amorphous InGaZnO4, O atom (bonded to 1 Ga and 2 Zn; 2.86 Å from the defect) at an O vacancy holding two H (charge +2; as one H on metal and a hydroxyl; the missing O was bonded to 3 In and 1 Zn; nearest metals Zn at 1.7 Å, In at 2.2 Å, In at 2.3 Å, In at 2.5 Å and Zn at 3.0 Å) by LAK on r2SCAN geometries (remark: such values missed their lab check; a learned potential made the glass) => ¹⁷O quadrupolar coupling constant C_Q 3.25 MHz